transition-state theory on ωB97M-V//r2SCAN+rVV10 predicts that NH3 adsorbed on a full inhibitor layer of (dimethylamino)trimethylsilane (bound by SiMe3(NMe2) + H* → SiC3H9* + C2H7N; 2.8 per nm²) on amorphous SiO2 with 4.1 OH/nm² (1.45 nm² surface unit cell, gas-phase pressure of 10 Pa) (remark: r2SCAN+rVV10 missed its lab check on layers' densities and losses; one patch of a glass that a learned potential made; the slab has a lower form) has a log10(equilibrium coverage) of the molecularly adsorbed species at 250 °C, as a fraction of sites and with reactions neglected of -7.8.